Calculated properties

r2SCAN run on AlN (aluminum nitride), Y–vacancy defect pair (YAl–VN), in the q = +3 charge state finished: N Bader charge (mean of 3 atoms, 2.6 Å from defect centre) = -2.23 e, Al Bader charge (mean of 2 atoms, 2.8 Å from defect centre) = 2.30 e, Bader partial charge q on one nitrogen atom lying 2.8 Å from the defect center = -2.39 e, Bader partial charge q on one aluminum atom lying 3.0 Å from the defect center = 2.37 e, N Bader charge (mean of 4 atoms, 3.2 Å from defect centre) = -2.39 e, Al Bader charge (mean of 2 atoms, 3.3 Å from defect centre) = 2.40 e
rev-vdW-DF2//r2SCAN+rVV10 run on initially bare rutile SnO2(110), after replacing 2.3 O per nm² by 2 F each, 1.29 nm² cell (remark: sensitive to the slab's thickness) finished: vacuum potential energy step change from the unmodified surface, relative to the deep-slab potential = 0.85 eV
HSE06 run on interstitial C near the a-HfO2/a-InGaZn4O7 interface, a-HfO2, 0.4 Å from interface 2, bonding 3 O (charge +4) / 2 O + 1 Zn (charge +2) (remark: one site in one model) finished: total spin moment in charge state +2 = 0.00 μ_B, shortest bond length of the C atom, to O, charge state +2 = 1.244 Å, intrinsic atomic orbital (IAO) partial charge of C in charge state +2 = 0.11 e
harmonic transition-state theory on RPBE//rev-vdW-DF2 run on Langmuir–Hinshelwood step RuF5* + Zn* → RuF4* + ZnF* on the (0001) surface of Ru precovered with 15.7 Zn per nm², surface cell area 1.02 nm² (remark: an adsorbed state may be short-lived; it may split as it lands; the barrier may be too low, as DFT didn't follow the whole path; no saddle, as the path falls straight to the products; may be too fast, as any rise to the separated fragments isn't counted) finished: log10 of the forward rate coefficient in s⁻¹ per surface site at 200 °C, for unit coverages of the reactants = 9.1, log10 of the forward rate coefficient in s⁻¹ per surface site at 300 °C, for unit coverages of the reactants = 9.7, log10 of the forward rate coefficient in s⁻¹ per surface site at 400 °C, for unit coverages of the reactants = 10.0
DD-r2SCAN run on GaN (gallium(III) nitride), P–F defect pair (P_{N}–F_{i}), spin state with total moment 1 μB for defect charge 0 and 0 μB for defect charge -1 (remark: one charge is never the lowest (negative U); such barriers missed their lab check, and real ones can be far lower) finished: height of the crossing point above the initial-state minimum in the configuration coordinate diagram, electron capture at q = 0 = 0.32 eV, E_b (Marcus), electron capture, q = 0 = 0.63 eV, Marcus barrier for hole capture in charge state -1 = 0.08 eV
r2SCAN+rVV10 run on bare W(110), surface W atom (bonded to 10 W, and to F and B of the adsorbate; 0.1 Å above the adsorbate-free surface's top heavy atom; one of 3 alike) beside intact adsorbed BF3, coverage 0.88 per nm² finished: d_min(W–W) = 2.72 Å, largest bonded W–W distance = 3.19 Å, bond length between surface W and adsorbate F = 2.32 Å, bond length between surface W and adsorbate B = 2.57 Å
r2SCAN + T-matrix run on 3C-silicon carbide, Mo dopant on a Si site (MoSi), neutral defect with 2 unpaired electrons (remark: not checked against measurements; leaves out scattering by the defect's spin or reorientation) finished: first (lowest) phonon-scattering resonance frequency, from phase shifts, whether sharp or broad = 4.5 THz
ωB97M-V//r2SCAN+rVV10 run on Cl-covered Ge(001)-2×1, reaction GeCl2(g) + Cl* → GeCl3* (insertion in a surface bond) at a surface Ge atom, 2.56 nm² cell (remark: not checked against measurements) finished: ΔE‡ (from the adsorbed state) = 0.74 eV, saddle-point energy relative to the separated reactants = 0.39 eV, reverse barrier height E_b,rev = 1.20 eV, energetic span of the reaction path (largest rise from any state to a later one) = 0.74 eV